Simulation summary

one-shot HSE06 on r2SCAN+rVV10 orbitals and geometries gives a t-HfO₂ (110) slab in vacuum (P42/nmc, 8 cation layers) (indices for (a, b, c) = (3.6, 3.6, 5.2) Å, 2 H₂O(ads) per 26 Å² on each side) (remark: not checked against measurements; it may have no barrier to the lower form; sensitive to the arrangement of H; only metastable; the k-mesh can miss a band edge) an ionisation potential averaged over the two faces of 6.66 eV, an EA (average of both surfaces) of 0.60 eV and a computed bandgap energy (counting any surface states) of 6.06 eV.

r2SCAN+rVV10 predicts that a Pca2_1 Hf₀.₅Zr₀.₅O₂ (111) slab in vacuum (6 cation layers) (P ∥ c, alternating Hf/Zr planes, 1 × (OH⁻ on the P+ face, H⁺ on the P− face) adsorbed per 45 Å²) (remark: not checked against measurements; sensitive to the arrangement of H; the k-mesh can miss a band edge) has an ionisation energy of the positively polarised face of 6.58 eV, an ionization potential of the negatively polarized surface of 5.94 eV, a depth of the conduction band minimum below the vacuum level of the positive polar face of 2.53 eV, a χ (P⁻ surface) of 1.89 eV and a computed bandgap energy (counting any surface states) of 4.06 eV.

one-shot HSE06 on r2SCAN+rVV10 orbitals and geometries predicts that a free-standing (100) film of 6 cation layers cut from rutile (P42/mnm) SnO2 (2×1 cell, with 1 NH3 taken up on each face per 30 Å² cell) (remark: not checked against measurements; sensitive to the arrangement of H; the k-mesh can miss a band edge) has an ionisation potential averaged over the two faces of 7.23 eV.

one-shot HSE06 on r2SCAN+rVV10 orbitals and geometries gives a free-standing (010) film of 6 cation layers cut from antipolar orthorhombic (Pbca) ZrO2 (indexed on a 10.1 × 5.3 × 5.1 Å cell, in-plane lattice relaxed, with areas as cut, bare) (remark: not checked against measurements; the k-mesh can miss a band edge) an ionisation potential averaged over the two faces of 8.89 eV, an EA (average of both surfaces) of 4.04 eV and a computed bandgap energy (counting any surface states) of 4.86 eV.

HSE06 on r2SCAN+rVV10 geometries predicts that a free-standing fluorite-type CeO₂ (Fm-3m) nanosheet with (110) faces and 3 cation layers (pristine surface) (remark: this method missed its lab check; the k-mesh can miss a band edge) has an ionization energy from the bulk VBM averaged over both surfaces of 5.92 eV.

r2SCAN+rVV10 gives brookite TiO₂(100) (Pbca, free-standing slab, 6 cation layers) (indexed with a = 9.2 Å, b = 5.4 Å, c = 5.1 Å, 1 × (O → 2 Cl) per 28 Å² surface cell on each side) (remark: not checked against measurements; the k-mesh can miss a band edge) an ionisation potential averaged over the two faces of 8.00 eV, an EA (average of both surfaces) of 5.83 eV and a computed bandgap energy (counting any surface states) of 2.17 eV.